GW (G₀W₀@r2SCAN) gives Mg2CdZn2Te5 in I-4m2 a calculated E_gap of 2.70 eV.
DFT-r2SCAN gives Hf2Zn2Sn in Cmmm a Hf 5d PDOS per atom integrated over occupied states of 3.5, a hafnium 5d band centre (filled states only, Fermi level at zero) of -2.29 eV, a Zn 3d PDOS per atom integrated over occupied states of 9.9, a zinc 3d band centre (filled states only, Fermi level at zero) of -7.75 eV, a Sn 5s PDOS per atom integrated over occupied states of 1.3 and a tin 5s band centre (filled states only, Fermi level at zero) of -8.53 eV.